interstitially incorporated C close to where the Al2O3 film meets the 4H-SiC(0001) substrate, 3.1 Å into the amorphous Al2O3 from interface 1, the Si face, (0001), of 4H-SiC against Al2O3, bonded to 1 Al + 2 O at charge +2, bonded to 4 Al at charge -4 by HISS (remark: one site in one model; a metastable level in HSE06; includes a wider rearrangement of the stack; its depth differs with its charge; the same calculation in HSE06 missed its lab check) => transition level above valence band of 4H-SiC (-1/-2) 2.43 eV
Si vacancy with N in place of C beside it near the interface of SiO2 on the polar faces of 4H-SiC, 3.2 Å into the 4H-SiC from interface 1, the Si face, (0001), of 4H-SiC against SiO2 by DFT-HSE06 (remark: one site in one model; a metastable level; the defect moves or rebonds away from this site; includes a wider rearrangement of the stack; its rebonding leaves an atom further out short of a bond; a broken-symmetry spin state; this method missed its lab check) => transition level above valence band of 4H-SiC (+1/0) 0.08 eV